Calculated properties

crystal, symmetry, system, functional, calculated E_g (direct) [eV]
B2NP (11-20) surface, "R3m, No. 160", 8.7-Å-thick slab, HSE06@PBE, 1.944
GeSb2S2Te2, "R3m, No. 160", "sheet, 1 layer thick", DFT-PBEsol, 0.956